DFT results

According to HSE06, NaLiCaI4 (#91) has a calculated smallest direct gap of 5.02 eV.